First-principles data

the reaction HCl* → Cl* + H* on Al/Co-terminated CoAl(110) | harmonic transition-state theory on rev-vdW-DF2 (remark: this method missed its lab check on barriers; the saddle is mainly another motion than the bond's breaking) | log10 of the forward rate constant in s⁻¹ at 200 °C 11.9 | log10 of the forward rate constant in s⁻¹ at 300 °C 12.0 | log10 of the forward rate constant in s⁻¹ at 400 °C 12.0 | common logarithm of the rate constant of the back reaction in s⁻¹ per site, at 300 °C and unit coverages -4.3 | log10 of the reaction probability per incident gas molecule at 300 °C -0.2
CH2* + NH* formation from CH2NH* on the (10-11) plane of ε-TaN with a terminating N layer | harmonic transition-state theory on optB88-vdW//rev-vdW-DF2 (remark: the same calculation in rev-vdW-DF2 missed its lab check on barriers) | log10 of the forward rate constant in s⁻¹ at 200 °C 0.1 | log10 of the forward rate constant in s⁻¹ at 300 °C 2.4 | log10 of the forward rate constant in s⁻¹ at 400 °C 4.1 | common logarithm of the rate constant of the back reaction in s⁻¹ per site, at 300 °C and unit coverages -6.0 | log10 of the reaction probability per incident gas molecule at 300 °C 0.0
decomposition of surface-bound SiH3F to SiH2F* and H* on Ru/Si-terminated CsCl-type RuSi (110) | harmonic transition-state theory on RPBE//rev-vdW-DF2 (remark: it probably has a faster way to split) | log10 of the forward rate constant in s⁻¹ at 200 °C 9.5 | log10 of the forward rate constant in s⁻¹ at 300 °C 10.2 | log10 of the forward rate constant in s⁻¹ at 400 °C 10.7 | common logarithm of the rate constant of the back reaction in s⁻¹ per site, at 300 °C and unit coverages 10.1 | log10 of the reaction probability per incident gas molecule at 300 °C 0.0
formation of cyclo[C(CH3)(Si)CHCHCHCH]* and Cl* from cyclo[C(CH3)(SiCl)CHCHCHCH]* on the Si termination of PtSi(011) (lattice constants b < a < c) | harmonic transition-state theory on rev-vdW-DF2 (remark: this method missed its lab check on barriers; the surface itself rearranges) | log10 of the forward rate constant in s⁻¹ at 200 °C 9.9 | log10 of the forward rate constant in s⁻¹ at 300 °C 10.3 | log10 of the forward rate constant in s⁻¹ at 400 °C 10.7